At the LAK ΔSCF on r2SCAN geometries level, a Si atom (bonded to 3 O at 1.63 to 1.68 Å and 1 N at 1.65 Å; bonded to the added N; 4.6 Å into the amorphous SiO2 from the electrode's outer plane) at N on O's site (4.4 Å into the amorphous SiO2 from the electrode's outer plane) in a stack of amorphous SiO2 between Ru(0001) electrodes with 1.1 more O per nm² (remark: atoms' shifts narrowly missed their lab check; one small model of the interface; the oxide's binding energies are probably too high) shows a Si 2p BE (vs. EF, calibrated to one measured line) of 101.12 eV. According to r2SCAN ΔSCF, a Si atom (bonded to 4 O at 1.62 to 1.63 Å; 3.0 Å into the amorphous SiO2 from the electrode's outer plane) in a stack of Pt(111)/a-SiO2/Pt(111) (remark: atoms' shifts narrowly missed their lab check; one small model of the interface; the stack has a lower, rebuilt form; the oxide's binding energies are probably too high) has a Si 2p BE (vs. EF, calibrated to one measured line) of 102.25 eV.